First-principles data

compound	case	method	remark	solute segregation energy, referenced to a substitutional site in bulk CoSi$_{2}$ (negative values favour segregation) [eV]
Cl on the Co sublattice at the Σ3 (112)[1$\bar{1}$0] symmetric tilt GB of CaF2-type CoSi$_{2}$	replacing cobalt 2.0 Å from the grain-boundary plane, one solute atom for every 1.04 nm²	r²SCAN	not checked against measurements	0.15